Computed values

Compound & Case & Method & Average dynamical charge of Te, Born (transverse) [e] & Average dynamical charge of Zr, Born (transverse) [e] & Average dynamical charge of O, Born (transverse) [e] \\
\hline
monoclinic (P21/c) ZrO2 with Te on 3.12% of the cation sites & stress-free, one quasi-random Zr31TeO64 cell & r2SCAN+rVV10 & 5.49 & 5.32 & -2.66 \\